First-principles data

Crystal, Symmetry, Method, Result
BaSr3Ag2, C2/m, r²SCAN, second-order elastic constant C46 -2.5 GPa
ZrRh6Al5, Cmmm, r²SCAN, second-order elastic constant C44 103 GPa; second-order elastic constant C55 103 GPa; second-order elastic constant C66 113 GPa